First-principles data

compound  space group  system  theory  result
MnCo3B4  Pm  -  r2SCAN  ρ_calc 7.30 g cm⁻³; formation energy ΔE_cp relative to the most competing phases 56 meV atom⁻¹; energy of cohesion 5.55 eV per atom; D(E_F) 0.44 per eV per atom
AgCdGaTe3  C2221  -  HSE06  average volume per atom 32 Å3/atom
PbCr2TeO8  Cmmm, orthorhombic  -  r2SCAN+U  r2SCAN+U BTE phonon MFP at 50% thermal conductivity accumulation at 300 K 59.2 nm; four-phonon contribution to the total scattering rate of heat-carrying phonons at 300 K (BTE, r2SCAN+U) 5.0 %
CaPd4Ge2  P4_2/mnm, tetragonal  element: Pd  r2SCAN, harmonic  softest optical mode frequency at the Γ point (r2SCAN, negative for an unstable mode) 75 1/cm; r2SCAN maximum zone-center phonon frequency without the nonanalytic correction 226 1/cm; r2SCAN frequency of the softest cell-doubling mode (imaginary shown as negative) 44 1/cm; largest-magnitude imaginary frequency in the r2SCAN phonon spectrum (shown as negative, 0 if none) 0 1/cm; max. phonon freq. (r2SCAN) 237 1/cm; mean vibrational frequency from the r²SCAN functional 145 1/cm